Calculated properties

We ran DFT (PBEsol) on SiO2 (space group Ama2) and found that its theoretical band gap is 5.67 eV. As measured, SiO2 (amorphous, fused silica) has a band gap of 9.0 eV (298 K).